Calculated properties

According to r2SCAN+rVV10, the etch step (*Ge)2GeBr2 → the surface without it + GeBr2(g) (GeBr2 leaving; once the site has reacted with 1 Br2) on (2×1) Ge(100) with one bromine atom chemisorbed on each atom of the surface dimers (1.28 nm² cell) (remark: not checked against measurements; includes the strain of a crowded layer; one ligand starts as a bridge to another atom; other bonds change too) has a ΔE to the adsorbed products, before desorption of 0.11 eV. According to RPBE//r2SCAN+rVV10, the reaction O-SnMe(NMe2)2* + O3 → O-Sn(NMe2)2(OOOMe)* (oxidant's insertion; following O-H* + SnMe(NMe2)3 → O-SnMe(NMe2)2* + HNMe2; the grafted Sn is bonded to one O of the surface) on α-cristobalite SiO2(101) with 4.9 single silanols per nm² (1.63 nm² cell) (remark: not checked against measurements; a spin crossing wasn't calculated; a structure isn't fully relaxed; its electronic state is in doubt; one determinant describes ozone poorly; the surface has already gained unpaired spins) has a barrier height referenced to the adsorbed state of 1.00 eV. At the rev-vdW-DF2 level, the band of the Ga-O stretch of OH bonded to Ga (one mode per cell) at the reacting site after the step O-H* + SiMe3(NMe2) → O-SiMe3* + HNMe2 on amorphous InGaZnO₄ surface model (OH coverage = 6.9 nm⁻²) (1.2 nm² cell) (remark: one small patch, and a learned potential made the glass; the product may have lower forms) shows an average interatomic distance in the bonds that stretch of 1.841 Å. At the r2SCAN+rVV10 on rev-vdW-DF2 geometries level, an ordered monolayer of the amine C18H39N (R-NH2 → RNH2*, R = octadecyl) on bare Ru(0001) (4.54 molecules per nm², 2 per cell) (remark: this kind of calculation missed its lab check; such changes were mostly too negative) shows a work function change upon coating of -3.09 eV. According to r2SCAN with semicore states, an O atom (bonded to 3 In and 1 Ga at 1.86 to 2.34 Å) in amorphous In-Ga oxide (In:Ga = 1:2) (defect-free, quenched sample 7) (remark: such values missed their lab check; a learned potential made the glass) has a ¹⁷O NMR quadrupolar coupling parameter C_Q of -2.43 MHz. According to HSE06-D3(BJ)//r2SCAN+rVV10, the etch step (*NH)2(*O)Si(OH) + HCl(g) → (*NH)2SiCl(OH) + *OH (HCl breaking the Si-O back bond) on a-Si₂N₂O (1.7 NH₂ nm⁻², 3.4 OH nm⁻², 3.4 NH nm⁻²) (at the Si that starts bonded to O at 1.62, O at 1.66, N at 1.70 and N at 1.73 Å, whose 1.66 Å bond breaks, 1.18 nm² cell) (remark: r2SCAN+rVV10 missed its lab check on barriers; a higher saddle may lie on the way; its edge-sharing tetrahedra may be unusually reactive; one patch of a glass that a learned potential made; one site of one small amorphous model; the saddle covers only a later part of the step; the saddle covers only part of the step; the surface is metastable, as it has a lower form) has an activation energy of the reverse reaction of 1.03 eV. According to a mean-field microkinetic model on r2SCAN+rVV10//rev-vdW-DF2 (worse than guessing on published processes), thermal ALD of Mo on Mo(110) from MoCp2Cl2, then NH3, then H2 (doses: 10 Pa for 2 s then 100 Pa for 10 s then 100 Pa for 10 s, with 5 s purges) (remark: this model missed its lab check; the precursor already loosens a ligand as it lands; the model has no sink for the precursor's carbon, so any that stays limits growth; no growth of Mo, with solid C favoured; that may be false, as this functional puts deposition too far uphill) has a net areal density of Mo atoms added per cycle at 100 °C of 0.00 atoms/nm². At the HSE06 ΔSCF on r2SCAN+rVV10 geometries level, a C atom (bonded to 3 H and C) of intact adsorbed HNEtMe on monoclinic HfO₂(-111) hydroxylated to 2.3 bridged and 2.3 terminal OH groups/nm² (coverage 0.76 per nm²) (remark: not checked against measurements) shows a core-level C 1s binding-energy shift (relative to C bonded to 3 H and C in gaseous HNEtMe) of -0.62 eV. According to r2SCAN+rVV10, free-standing graphene with a Stone-Wales defect and one N atom (at the transition state for passing through) (remark: bonds of the sheet break open) has a net spin magnetic moment μs of 1 Bohr magnetons. According to r2SCAN, Mg on Si's site next to P on Si's site in 4H-SiC [P63mc] (4H polytype, charge -1, on the Si site with 4 C at 1.88 to 1.89 Å, atom: P with 4 C at 1.73 to 1.84 Å, part of the defect) has a ground-state partial charge on phosphorus from Bader analysis of 2.39 e. According to r2SCAN, an O atom (bonded to 2 In, 1 Ga and 1 Zn; to 1 In, 1 Ga and 1 Zn without the defect; 2.62 Å from the defect) at interstitial H (charge -1; as H on metal; nearest metals Zn at 1.9 Å, In at 1.9 Å, Zn at 2.1 Å, Zn at 2.2 Å and In at 3.4 Å) in amorphous In-Ga-Zn oxide (In:Ga:Zn = 2:1:3) (remark: not checked against measurements; a learned potential made the glass; usually not the lowest form at this charge; includes a lasting rearrangement of the glass; without the cell's charged background, about 0.2 eV higher per unit of positive charge; with the core hole its sign may differ) has an O 1s BE shift (initial state only) vs. mean O BE of the defect-free film of -0.17 eV and an O 1s BE shift (initial state only, same atom, defective minus pristine) of -0.24 eV. According to harmonic transition-state theory on RPBE//rev-vdW-DF2, the reaction AlCl3* → AlCl2* + Cl* on Al-terminated γ-TiAl(110) precovered with 3.7 CH3CH(CH3)O per nm² (1.37 nm² cell) (remark: the layer rearranges into a higher form than its reference, and a lower one may exist; an adsorbed state may be short-lived; the search may have missed a lower arrangement of the layer; no saddle, as the path falls straight to the products; may be too fast, as any rise to the separated fragments isn't counted; the reactant is unbound in this method, so this means little) has a log10 k_fwd (s⁻¹) at 200 °C of 8.6, a log10 k_fwd (s⁻¹) at 300 °C of 9.3 and a log10 k_fwd (s⁻¹) at 400 °C of 9.7. According to r2SCAN + T-matrix and Boltzmann transport, the chlorine interstitial in gallium(III) arsenide (charge +1, no free-carrier scattering, 1e20 defects/cm³) (remark: this method missed its lab check on dopants that give free carriers; the defect's scattering is probably a little low; rough, as an atom is too loosely held to be harmonic) has an average phonon-defect scattering rate at 0.5 THz of 0.032 ns⁻¹, an average phonon-defect scattering rate at 1 THz of 2.9 ns⁻¹, an average phonon-defect scattering rate at 1.5 THz of 15 ns⁻¹, an average phonon-defect scattering rate at 2 THz of 63 ns⁻¹, an average phonon-defect scattering rate at 3 THz of 62 ns⁻¹ and an average phonon-defect scattering rate at 4 THz of 30 ns⁻¹. According to r2SCAN, a Zn atom (bonded to 4 O; 3.73 Å from the defect) at an O vacancy (charge +2; the missing O was bonded to 1 Ga and 3 Zn; nearest metals Zn at 2.0 Å, Zn at 2.5 Å, Zn at 2.8 Å, Zn at 2.8 Å and Ga at 3.0 Å) in amorphous indium gallium zinc oxide with an atomic ratio of In:Ga:Zn = 1:3:6 (remark: not checked against measurements; a learned potential made the glass; includes a lasting rearrangement of the glass; without the cell's charged background, about 0.2 eV higher per unit of positive charge; with the core hole its sign may differ) has a Zn 1s BE shift (initial state only) vs. mean Zn BE of the defect-free film of 0.04 eV and a Zn 1s BE shift (initial state only, same atom, defective minus pristine) of 0.43 eV. At the ωB97M-V/C-PCM//B3LYP-D4 level, Si–N bond cleavage by H₃PO₄ together with H₃O⁺ in the silicon nitride cluster model Si(NH₂)(OH)₂-N(SiH₃)₂ in aqueous solution (3 further explicit waters, etchant at 1 mol/L, its parts already together, associative path) (remark: this method missed its lab check) shows a ΔG(separated reactants → reactant complex) at 25 °C of -12.8 kJ mol⁻¹, a G_rel of the 1st TS (forming Si–O bond, 25 °C, zero at separated reactants) of 3.3 kJ mol⁻¹, a Gibbs free energy of the first intermediate (adduct) relative to the separated reactants at 25 °C of -24.8 kJ mol⁻¹, a Gibbs free energy of TS2 (2 H transfers) relative to the separated reactants at 25 °C of 31.9 kJ mol⁻¹, a Gibbs free energy of the second intermediate (adduct) relative to the separated reactants at 25 °C of -23.2 kJ mol⁻¹ and a free energy of the third transition state (Si-N bond breaking) with respect to the isolated reactants at 25 °C of -12.9 kJ mol⁻¹. At the r2SCAN+rVV10 level, an isolated Pd adatom at the B-type step (triangular microfacet) on Ir(111) (remark: this method missed its lab check on metal adatoms; the program warned about an electronic state) shows an adsorption energy at the step foot, relative to the free atom (negative = bound) of -4.771 eV.